Computed values

compound; symmetry; functional; remark; energy relative to the composition-weighted average of GeSiO₄ and SnSiO₄ in their Pc forms [meV atom⁻¹]
SnGeSi₂O₈; P1; SCAN; doubtful: it includes the strain energy of another functional's geometry; 5.007